In$_4$AlP$_2$Sb$_3$ (#160) ((0001) in-plane biaxial strain of +1.5%) was studied in LDA, where its strain energy E$_s$ equals 4.348 meV atom⁻¹ and its average of the two in-plane principal stresses (tension taken as positive) equals 1.568 GPa.
Within PET-OMAD-S (machine-learned potential), a 2D sheet of HgSiCSe (both in-plane lattice constants changed by +6%) (remark: without LO-TO splitting) is found to have a highest Γ-point phonon frequency of 784 cm⁻¹.
Within AM05, Hf$_3$ZrN$_2$ (#38) (at p = 10 GPa) is found to have a mean atomic volume of 15 Å3/atom.
GaAlNSb (Pmm2) was studied in PBE, where its D(E) averaged from about 0.2 eV below to about 0.2 eV above E$_F$ equals 0.309 states/eV per atom and its average electron speed at the Fermi level equals 7.212 10⁵ m/s.
Ca$_3$HfZr$_2$O$_9$ (#65) was studied in PBE, where its mean atomic volume equals 14 Å3/atom.
Within PBEsol, MgN$_2$ (#139) is found to have a calculated VBM–CBM gap of 0.0 eV.
AuTe2Cl (Cmcm) was studied in WC (remark: doubtful), where its D(E) averaged from about 0.2 eV below to about 0.2 eV above E$_F$ equals 0.106 states/eV per atom.
Within PBEsol, In$_2$AlN$_3$ (#156) is found to have a calculated smallest valence-to-conduction band gap at the same k-point of 0.303 eV.
WSe$_3$ (#113) ((001) in-plane biaxial strain of +0.8%) was studied in MACE-MPA-0+D3(BJ) (machine-learned potential) (remark: doubtful: it relaxed to a cell whose proportions differ from the given one's by over 8%), where its mean atomic volume equals 30 Å3/atom.
LiAg3Al4O8 (C2) was studied in MACE-MPA-0 (machine-learned potential), where its G$_{Hill}$ equals 34.09 GPa, its VRH Young's modulus equals 91.39 GPa, its VRH Poisson's ratio equals 0.340, its polycrystalline P-wave velocity equals 5.585 km/s, its polycrystalline transverse sound velocity equals 2.748 km/s and its θ$_D$ from the mean sound velocity equals 390.5 K.
GaAlAs$_2$ (#8) (+1.6% axial strain along [100] at fixed cross-section) was studied in PBEsol, where its mean nearest-neighbour distance equals 2.471 angstrom, its minimum distance from Al to its nearest neighbors equals 2.467 angstrom and its distance from aluminum to the furthest atom in its first coordination sphere equals 2.485 angstrom.
Within PBE+D3(BJ), ZrVS$_4$ (#164) is found to have an enthalpy of formation of -1.2 eV/atom.
A 2D sheet of BiSb$_3$Se$_6$ was studied in revPBE, where its calculated VBM–CBM gap equals 0.6 eV.
WTiSe$_2$Te$_2$ (#187) was studied in LDA, where its D(E) averaged from about 0.2 eV below to about 0.2 eV above E$_F$ equals 0.462 states/eV per atom.
Within PET-MAD-S 1.6 (machine-learned potential), LiAg$_5$Sn$_2$ (#6) is found to have a G$_{Hill}$ of 22.86 GPa and a VRH Young's modulus of 61.65 GPa.
HfW2Si6 (C222) was studied in PET-OMAD-S (machine-learned potential), where its bulk modulus B$_0$ equals 186 GPa.